crystal; case; theory; remark; surface segregation energy of a substitutional solute from bulk RuAl onto the RuAl fracture surface (< 0 when bound) [eV]
Cl occupying Al sites at the coincidence-lattice interface of RuAl(110) against Ti-terminated TiN(111); one solute atom per 1.64 nm², matched at 13:21 surface cells, rotated by 11.3°, TiN strained by 1.7% and -1.2%; r²SCAN; "not checked against measurements; an idealized interface, with no sites tried inside the TiN; a lower, rearranged form isn't counted; the conductor would break within itself first"; -3.78